DFT results

TASK predicts that a neutral magnesium vacancy (6-fold site) in Mg2CuTeO6 (P1) (30 atoms per supercell) has a maximum local spin moment of 0.843 Bohr magnetons.

DFT-HSE06 gives a (001)-cut slab of NiGaO3 (approximately 9 Å in thickness, {0001}-oriented with respect to the parent hexagonal axes) a maximum local spin moment of 1.712 Bohr magnetons.

r2SCAN+rVV10 predicts that Rb2CoSe2 (Ibam) (remark: not the ground state) has a maximum local spin moment of 2.479 Bohr magnetons.

r2SCAN+rVV10 predicts that the (100) surface of MnZn2N3 (Cmc21) (14.1 Å film) (remark: not the ground state) has a maximum local spin moment of 1.768 Bohr magnetons.

optB88-vdW gives NiNbO4 (I41md) a maximum local spin moment of 0.774 Bohr magnetons.

TASK predicts that MnBiS2Cl (Pnma) (remark: not the ground state) has a maximum local spin moment of 4.595 Bohr magnetons.

DFT-PBEsol predicts that a free-standing 2D crystal of NiBi2F8 has a maximum local spin moment of 1.662 Bohr magnetons.

DFT-HSE06 predicts that a neutral native potassium interstitial in CsKSiH6 (F-43m) (72 atoms per supercell) has a maximum local spin moment of 0.021 Bohr magnetons.

DFT-r2SCAN gives the NiAg2Cu4 (100) surface (I4mm) (4.1 Å slab) a maximum local spin moment of 0.904 Bohr magnetons.

BEEF-vdW gives CrGe2F6 (P-1) a maximum local spin moment of 3.723 Bohr magnetons.

r2SCAN+D3(BJ) predicts that H2VSeO5 (P-1) has a maximum local spin moment of 0.777 Bohr magnetons.

DFT-r2SCAN predicts that Ni6V6O20Cl (C2) has a maximum local spin moment of 1.675 Bohr magnetons.

DFT-PBEsol gives Sc6ReO12 (R-3) a maximum local spin moment of 0.503 Bohr magnetons.

WC predicts that CsFeF4 (Pbcm) (remark: not the ground state) has a maximum local spin moment of 4.141 Bohr magnetons.

DFT-PBEsol predicts that the elpasolite K2NaCrF6 (110) surface (11.7 Å slab) has a maximum local spin moment of 2.488 Bohr magnetons.

DFT-HSE06 predicts that CuAgB2F10 (P4) has a maximum local spin moment of 0.888 Bohr magnetons.

PBEsol+SOC gives RaMoF6 (R-3m) a maximum local spin moment of 1.667 Bohr magnetons and a maximum absolute local orbital moment of 0.384 Bohr magnetons.

r2SCAN+rVV10 gives MnPtF6 (R-3) (remark: not the ground state) a maximum local spin moment of 4.265 Bohr magnetons.

HISS predicts that the (11-20) surface of hexagonal CsVCl3 (P63/mmc) (10.8 Å film) (remark: not the ground state) has a maximum local spin moment of 2.666 Bohr magnetons.

DFT-PBEsol gives Gd2Si2O7 (P21/c) a maximum local spin moment of 6.861 Bohr magnetons.

HSE06+D3(BJ) predicts that ErSeI (Pmmn) (remark: not the ground state) has a maximum local spin moment of 2.999 Bohr magnetons.

DFT-HSE06 gives VIr2Te3Se3 (Cm) a maximum local spin moment of 2.103 Bohr magnetons.

r2SCAN0 predicts that a neutral Sb vacancy (8-fold site) in KMg4Sb3 (P4/mmm) (32-atom cell) has a maximum local spin moment of 0.023 Bohr magnetons.

r2SCAN+rVV10 predicts that antimony incorporated on the tin sublattice in CaLaAuSn (F-43m) (1 out of 8) has a maximum local spin moment of 0.044 Bohr magnetons.

DFT-PBEsol gives a neutral interstitial nitrogen atom in Ca2MnPt4Ga3 (P-4m2) (30 atoms per supercell) (remark: doubtful: the result may have an error that comes from the set-up or the analysis) a maximum local spin moment of 3.596 Bohr magnetons.

DFT-r2SCAN predicts that NaAl11N12 (R3) (dopants far apart) has a maximum local spin moment of 0.584 Bohr magnetons.

DD-RSH-CAM gives Y substituting for Ca in Ca2Al2O5 (Ima2) (1 in 8) (remark: doubtful: the result may have an error that comes from the set-up or the analysis) a maximum local spin moment of 0.065 Bohr magnetons.

r2SCAN+D3(BJ) gives Re substituting for Ge in Zr3GeO8 (I-42m) (1 in 4) (remark: doubtful: differences from other cells or methods may come from unequal k-meshes, smearings or other settings) a maximum local spin moment of 0.529 Bohr magnetons.

DFT-HSE06 gives molybdenum incorporated on the tantalum sublattice in Y2TaNbO8 (Cm) (1 out of 4) (remark: doubtful) a maximum local spin moment of 0.512 Bohr magnetons.

rVV10 predicts that CoC6N6H8O2 (C2/m) has a maximum local spin moment of 2.575 Bohr magnetons.

DFT-r2SCAN gives Ta substituting for Sn (3-fold site) in Sn3O4 (P21/c) (1 in 12) (remark: doubtful: differences from other cells or methods may come from unequal k-meshes, smearings or other settings) a maximum local spin moment of 0.230 Bohr magnetons.

DFT-r2SCAN gives Cr2O3 (Immm) (remark: not the ground state) a maximum local spin moment of 2.881 Bohr magnetons. When Cr2O3 (corundum, R-3c) is measured, the ordered moment is 2.76 μB (for Cr).